Calculated properties

crystal, case, theory, remark, result
In_5/TaC(100) (clean surface), "best structure from the search, no reaction with the substrate", RPBE, the same calculation in r2SCAN+rVV10 missed its lab check, binding energy per atom against isolated adatoms (positive if bound) 0.31 eV; energy to detach one atom as an isolated adatom 0.21 eV; binding energy per atom against free atoms (positive if bound) 2.01 eV; energy to split into adsorbed clusters of 3 and 2 atoms 0.27 eV
a 2-atom Fe cluster on bare C54-TiSi2(001), "lowest form found, including any reaction with the surface", RPBE, "the same calculation in r2SCAN+rVV10 missed its lab check; may include a change of the surface itself; it reacts with the surface, and a lower structure may well be missing; the thin slab distorts; the surface is metastable, as it has a lower form", binding energy per atom against isolated adatoms (positive if bound) -0.02 eV; energy per atom relative to the bulk metal -0.14 eV; binding energy per atom against free atoms (positive if bound) 4.40 eV
cluster of 3 Ir atoms on adsorbate-free Si(100) in the p(2×2) buckled-dimer reconstruction, "most stable structure found, including reactions with the surface", r2SCAN+rVV10, "this method missed its lab check; an atom lies within the surface; the lowest form lies wholly beneath the top layer; it reacts with the surface, and a lower structure may well be missing", binding energy per atom against isolated adatoms (positive if bound) 0.32 eV; energy per atom relative to the bulk metal -0.15 eV
In_6/InP(110) (clean surface), "best structure from the search, no reaction with the substrate", rev-vdW-DF2, the same calculation in r2SCAN+rVV10 missed its lab check; the flat form isn't level, binding energy per atom against isolated adatoms (positive if bound) 0.34 eV; energy to detach one atom as an isolated adatom 0.61 eV; binding energy per atom against free atoms (positive if bound) 2.32 eV; energy to split into adsorbed clusters of 4 and 2 atoms 0.67 eV; energy to split into adsorbed clusters of 3 and 3 atoms 0.74 eV